With r²SCAN+rVV10, we obtain for orthorhombic Pb$_{3}$BaS$_{4}$ in Cmmm a calculated least direct gap of 1.11 eV and a calculated band gap with spin-orbit coupling of 0.44 eV.
Calculations on cubic CrTlCs$_{2}$Br$_{6}$ in Fm-3m with hybrid DFT (HSE06) yield a calculated least direct gap of 2.55 eV and a calculated band gap with spin-orbit coupling of 2.42 eV.
With hybrid DFT (HSE06), we obtain for C16H10CdN6S2 in P-1 a calculated least direct gap of 3.33 eV and a calculated band gap with spin-orbit coupling of 3.23 eV.
Calculations on monoclinic AuLuSrSe$_{3}$ in P2$_{1}$/m with r²SCAN+rVV10 yield a calculated least direct gap of 0.22 eV and a calculated band gap with spin-orbit coupling of 0.18 eV.